{"formula": "pristine Ru(0001)", "case": "surface Ru atom (bonded to 9 Ru, and to O of the adsorbate; 0.1 Å above the adsorbate-free surface's top heavy atom; one of 3 alike) beside intact adsorbed Ti(OiPr)4, coverage 0.63 per nm²", "xc": "RPBE ΔSCF on r²SCAN+rVV10 geometries", "remark": "its lab check passed, but had no case like this", "Ru 3d5/2 binding energy (referenced to the Fermi level, calibrated to one measured line) [eV]": 279.82, "ΔBE(Ru 3d5/2) vs. the substrate peak [eV]": -0.17}